Task: estimate the r2SCAN+U result for VWO4 (Cmmm).
Answer: density 7.57 g/cm³ and energy above competing phases -17 meV/atom

Task: estimate the DFT-r2SCAN result for ZrAu2Al2 (P4/nmm).
Answer: density 9.87 g/cm³, energy above competing phases 53 meV/atom, cohesive energy 4.49 eV/atom and states at Fermi level 0.37 per eV per atom

Task: estimate the DFT-r2SCAN result for MoGa₂Si (P4/nmm, No. 129).
Answer: density 7.17 g/cm³, energy above competing phases 188 meV/atom, cohesive energy 4.09 eV/atom and states at Fermi level 0.40 per eV per atom

Task: estimate the r2SCAN+rVV10 result for BiNbSe₄ (P2/c, No. 13).
Answer: density 7.17 g/cm³, energy above competing phases 121 meV/atom, cohesive energy 3.94 eV/atom and states at Fermi level 0.28 per eV per atom

Task: estimate the DFT-r2SCAN result for Co₂RuGa₄ (P4/mmm, No. 123).
Answer: density 8.70 g/cm³, cohesive energy 4.10 eV/atom and states at Fermi level 0.327 per eV per atom

Q: What does DFT-r2SCAN give for Mo₂Fe₂IrPt₂ (I4/mmm, No. 139)?
A: The density is 14.68 g/cm³, the energy above competing phases is 45 meV/atom, the cohesive energy is 5.84 eV/atom and the states at Fermi level is 0.62 per eV per atom.

Q: What does DFT-r2SCAN give for FeGaGe₂ (P4₂/mnm, No. 136)?
A: The density is 6.77 g/cm³, the energy above competing phases is 233 meV/atom, the cohesive energy is 3.64 eV/atom and the states at Fermi level is 0.39 per eV per atom.

Q: What does DFT-r2SCAN give for Ba3Mo2As4 (Cm)?
A: The density is 5.89 g/cm³, the energy above competing phases is 98 meV/atom, the cohesive energy is 4.09 eV/atom and the states at Fermi level is 0.25 per eV per atom.

Q: What does r2SCAN+U give for Ni₂InAlO₅ (P2₁/m, No. 11)?
A: The density is 5.89 g/cm³ and the energy above competing phases is 40 meV/atom.

Task: estimate the DFT-r2SCAN result for CoNiGaAs (Pmn2₁, No. 31) (no spin).
Answer: density 8.28 g/cm³, cohesive energy 4.01 eV/atom and states at Fermi level 0.387 per eV per atom

Task: estimate the r2SCAN+rVV10 result for HgGaTe₂I (Cm, No. 8).
Answer: density 6.29 g/cm³, energy above competing phases 14 meV/atom and cohesive energy 2.40 eV/atom

Task: estimate the DFT-r2SCAN result for Bi₃OsO₇ (P2₁, No. 4).
Answer: density 9.70 g/cm³, energy above competing phases 16 meV/atom and cohesive energy 4.42 eV/atom